First-principles data

Q: What does RPBE//rev-vdW-DF2 give for *AlI2 → *AlI + *I on Ni2Al3(10-11) (Al-terminated) (remark: this method puts whole depositions too far uphill)?
A: The reaction energy with each species adsorbed separately is -0.72 eV.

Q: What does optB88-vdW//rev-vdW-DF2 give for the decomposition of surface-bound CH3CH2I to surface-bound C2H5 and I on Rh(111) with 3.0 coadsorbed PF3 per nm² (1.01 nm² cell) (remark: not checked against measurements)?
A: The reaction energy with each species adsorbed separately is -1.18 eV.

Task: estimate the HSE06-D3(BJ)//r2SCAN+rVV10 with a ωB97M-V cluster correction result for the etch step (*Ge)GeCl3 → *GeCl + GeCl2(g) (GeCl2 leaving; once the site has reacted with 2 HCl) on H-terminated Ge(100)-(2×1) (one H per dimer atom) (1.28 nm² cell) (remark: not checked against measurements; may include the relief of strain in an etched pit).
Answer: reaction energy to the pre-desorption adsorbed state 0.50 eV

Task: estimate the rev-vdW-DF2//r2SCAN+rVV10 result for the etch step (*C)2SiH2 + H(g) → (*C)SiH2• + *CH (H• breaking the Si-C back bond, from the C side; once the site has reacted with 1 H2) on 4H-SiC(0001), with one H on each top Si atom (0.98 nm² cell) (remark: not checked against measurements; on the hexagonally stacked one of this polytype's two terraces; other bonds change too).
Answer: reaction energy from separated reactants to product -0.53 eV

Task: estimate the rev-vdW-DF2 on r2SCAN+rVV10 geometries result for the reaction B-O + HBr → B-Br + H-O of one molecule with one B-O bond in borophosphosilicate glass (BPSG) with 3 B and 2 P atoms per 14 Si atoms (Si28B6P4O75 cell) (lowest found in a search over such bonds) (remark: the same calculation in r2SCAN+rVV10 missed its lab check on reaction energies; the glass is a bond-switching model; the attacked bond doesn't fully break).
Answer: energy change on reaction, starting from the free gas and the gas-free glass (negative when favoured) -0.21 eV

Q: What does r2SCAN+rVV10//rev-vdW-DF2 give for the reaction CH3CH2OH* → CH3CHOH* + H* on Mo(110) precovered with 2.3 (Cp) per nm² (1.75 nm² cell) (remark: not checked against measurements)?
A: The reaction energy with each species adsorbed separately is -0.55 eV.

Q: What does r2SCAN+rVV10//rev-vdW-DF2 give for the reaction between surface-bound MoBr2 and one hydrogen adatom that leaves MoBr and HBr adsorbed on the Si-terminated (10-11) face of hexagonal MoSi2 (remark: this method puts whole depositions too far uphill)?
A: The reaction energy with each species adsorbed separately is 1.49 eV.

Task: estimate the RPBE//rev-vdW-DF2 result for the surface reaction Al(C2H5)2* + RuCl4* ⟶ Al(C2H5)2Cl* + RuCl3* on the Al/Ru-terminated RuAl(110) slab (remark: this method puts whole depositions too far uphill).
Answer: reaction energy with each species adsorbed separately 0.49 eV

Task: estimate the ωB97M-V//r2SCAN+rVV10 result for the reaction CH3* + H* → CH4(g) (recombinative desorption) at two top atoms that face each other across a trough (In-CH3 and P-H) on otherwise adsorbate-free InP(110) surface (1.47 nm² cell) (remark: not checked against measurements).
Answer: reaction energy ΔEr to the isolated products -0.44 eV, pre-desorption reaction energy (to adsorbed products) -0.68 eV and energy of desorption of the gaseous product 0.24 eV

Q: What does r2SCAN+rVV10//rev-vdW-DF2 give for SiIOC(CH3)(CHC(CH3)(O))(a) → SiOC(CH3)(CHC(CH3)(O))(a) + I(a) on CoSi2 (110) with Co/Si termination (remark: not checked against measurements)?
A: The reaction energy with each species adsorbed separately is 0.01 eV.

Task: estimate the r2SCAN+rVV10//rev-vdW-DF2 result for the reaction ZrCp2Cl2* + Al(CH3)3* → ZrCp2Cl* + Al(CH3)3Cl* on Al-terminated D023-ZrAl3(110) (remark: this method puts whole depositions too far uphill).
Answer: reaction energy with each species adsorbed separately 0.36 eV

Q: What does rev-vdW-DF2 give for the reaction CH3OH* → CH3* + OH* on Ir(211) precovered with 1.6 hfac per nm² (1.82 nm² cell, hfac: hexafluoroacetylacetonate) (remark: not checked against measurements)?
A: The reaction energy with each species adsorbed separately is -0.58 eV.

Task: estimate the rev-vdW-DF2 result for SiCl4(a) → SiCl3(a) + Cl(a) on Si-terminated t-WSi2(112) predosed to a coverage of 2.4 O atoms/nm² (1.24 nm² cell) (remark: not checked against measurements; the layer rearranges into a lower form than its reference; the surface itself rearranges; the layer has a lower arrangement that the search missed).
Answer: reaction energy with each species adsorbed separately -1.61 eV

Q: What does optB88-vdW//rev-vdW-DF2 give for the decomposition of Rh(C2H4)2* to Rh(C2H4)* + C2H4* on Al(CH3)-covered Al/Rh-terminated RhAl(110) at 4.0 Al(CH3)/nm² (1.01 nm² cell) (remark: this method puts whole depositions too far uphill; an adsorbed state may be short-lived; the layer rearranges into a lower form than its reference)?
A: The reaction energy with each species adsorbed separately is -0.99 eV.

Q: What does RPBE//rev-vdW-DF2 give for SiH3SiH2(ads) → SiH3(ads) + SiH2(ads) on NiSi(010) (Ni–Si termination, axis order b < a < c) (remark: not checked against measurements; a pose with a barely broken bond is lower)?
A: The reaction energy with each species adsorbed separately is -0.42 eV.

Task: estimate the r2SCAN+rVV10//rev-vdW-DF2 result for the reaction Cu(iPr-amd)* + H* → Cu* + HiPr-amd* on Al/Cu-terminated η2-CuAl(001) (axes b < c < a) (HiPr-amd: N,N'-diisopropylacetamidine, iPr-amd: N,N'-diisopropylacetamidinate) (remark: this method puts whole depositions too far uphill).
Answer: reaction energy with each species adsorbed separately 0.45 eV

Q: What does HSE06-D3(BJ)//r2SCAN+rVV10 give for the reaction O-InEt2* + H2O → O-InEt(OH)* + C2H6 (co-reactant's ligand exchange; following O-H* + InEt3 → O-InEt2* + C2H6; the grafted In is bonded to one O and one OH of the surface) on (101)-oriented alpha-cristobalite SiO2 with a silanol number of 4.9 OH/nm2 (all single silanols) (1.63 nm² cell) (remark: not checked against measurements)?
A: The reaction energy with reactants and products at infinite separation is -0.36 eV, the reaction energy ΔE at the best site sampled, with reactants and products at infinite separation is -0.86 eV, the energy change on going from infinitely separated reactants to surface-bound products, before any desorb is -0.66 eV and the volatile by-product desorption energy is 0.30 eV.

Task: estimate the optB88-vdW//rev-vdW-DF2 result for SiH2Cl(ads) → SiHCl(ads) + H(ads) on Ti5Si3(0001) with mixed Si/Ti termination (remark: not checked against measurements; the program warned about an electronic state).
Answer: reaction energy with each species adsorbed separately -0.83 eV

Q: What does optB88-vdW//rev-vdW-DF2 give for the reaction cyclo[CCH(O)CHCHCH]* → cyclo[C(O)CCHCHCH]* + H* on Cu(111) (remark: not checked against measurements)?
A: The reaction energy with each species adsorbed separately is -0.12 eV.

Task: estimate the rev-vdW-DF2//r2SCAN+rVV10 result for the etch step (*Si)2SnF2 → the surface without it + SnF2(g) (SnF2 leaving; once the site has reacted with 1 F2; Sn in place of the reacting Si atom) on Si(100)-(2×1), with one F on each dimer atom (1.18 nm² cell) (remark: r2SCAN+rVV10 missed its lab check on desorption).
Answer: energy of reaction to form the isolated products 1.52 eV

Task: estimate the optB88-vdW//rev-vdW-DF2 result for the reaction HfHCpN* → HfCpN* + H* on Hf/N-terminated HfN(100) (remark: this method puts whole depositions too far uphill).
Answer: reaction energy with each species adsorbed separately 0.81 eV

Q: What does rev-vdW-DF2 give for the reaction CH3CH(CH3)NC(CH3)NC(CH3)CH3* → CH3CH(CH2)NC(CH3)NC(CH3)CH3* + H* on Al-terminated NiAl(100) (remark: not checked against measurements)?
A: The reaction energy with each species adsorbed separately is -0.58 eV.

Q: What does rev-vdW-DF2 on r2SCAN+rVV10 geometries give for the reaction Ge-Se + HCl → Ge-Cl + H-Se of one molecule with one Ge-Se bond in amorphous phase of GeSe2 (at one 2.44 Å bond picked for a low transition state, with the attacked Ge bonded to 2 Se, and the leaving Se to 2 Ge at an angle of 94° to the bond) (remark: the same calculation in r2SCAN+rVV10 missed its lab check on reaction energies; a learned potential made the glass; the attacked bond doesn't fully break)?
A: The energy change on reaction, starting from the free gas and the gas-free glass (negative when favoured) is -0.05 eV.

Task: estimate the r2SCAN+rVV10//rev-vdW-DF2 result for Cl elimination from cyclo[C(CH3)(SiCl2)CHCHCHCH]* to cyclo[C(CH3)(SiCl)CHCHCHCH]* + Cl* on HfSi(210) with Si termination (axes b < c < a) (remark: not checked against measurements).
Answer: reaction energy with each species adsorbed separately -0.52 eV